DFT results

SrRh2P2 (103) (space group #139) by r2SCAN meta-GGA => surface energy 0.8 J/m2
Na13Cd2 (10-1) (space group #2) by r²SCAN+rVV10 => surface energy 0.3 J/m2
Mg3ZnO4 (space group #31) by strained cells' stresses (r²SCAN) => longitudinal modulus, as AMSET was given it 194 GPa
LaAg2Zn3 (space group P6/mmm) by r2SCAN meta-GGA => calculated band gap 0.0 eV
D023 MnPd3 by r2SCAN meta-GGA => density 10.44 g/cm³, energy above competing phases -4 meV/atom, cohesive energy 4.24 eV/atom, states at Fermi level 0.77 per eV per atom
Mg4Se3S (space group #160) by perturbation theory (r²SCAN) => electronic permittivity, as AMSET was given it 4.1
CaBiSe2Br (space group #12), wavelength: 355, thickness: 2000, diameter: 80, bias: 5, gap: HSE06, bands: semilocal, electron mobility: 30 by a device simulation on DFT inputs (remark: with an input set by hand) => mobility of electrons in the photodiode 30.0 cm²/(V s)
Dy2Hg3 (space group #166) by r2SCAN meta-GGA => volume 25 Å³/atom
HfZr3N4 (space group #221) by GGA-PBEsol => resistivity at 300 K of a square wire 8 nm wide 16.9 μΩ cm
CaGaN (space group #129) by r²SCAN, intrinsic part, bands filled at 300 K => spin Hall conductivity in r2SCAN with the spin along its own flow 7 ħ/e S/cm, spin Hall conductivity in r2SCAN 1 ħ/e S/cm
Er2CuGe4O12 (space group #2) by r2SCAN meta-GGA => shear modulus 46 GPa, Young's modulus 120 GPa
anticotunnite cesium selenide by r²SCAN+rVV10 => magnetic moment 0.0 μB/atom
Cd2SeS (space group #160) by phonons at Γ and the response to a field (r²SCAN+rVV10) => static permittivity, as AMSET was given it 9.5, polar phonon's effective energy 31 meV
Sr3Zn4Al2 (401) (space group #12) by r2SCAN meta-GGA => surface energy 0.8 J/m2
SrCa2Zn4 (space group #71) by DFT-LDA => volume 23 Å³/atom
TlBaIO6 (space group P312), (10-12) surface by r2SCAN meta-GGA (remark: may be polar) => surface energy 0.8 J/m2